Calculated properties

PBEsol gives ordered Ge0.75Si0.25 (space group #115) a volume of 22 Å³/atom.

HSE06 gives Ta5Zn (space group #189) a formation energy of 0.2 eV/atom.

r2SCAN+rVV10 predicts that VMn2Zn (space group P4/mmm) (remark: doubtful) has a magnetic moment of 1.1 μB/atom.

AM05 predicts that ZrNiCuSi2 (space group #119) has a density of states within about 0.2 eV of the Fermi level of 0.278 states/eV per atom.